Calculated properties

- LaCoIn5 [P4/mmm]: PBE V/N 24 Å3/atom
- GaPtBa [P2<sub>1</sub>3]: r2SCAN V/N 27 Å3/atom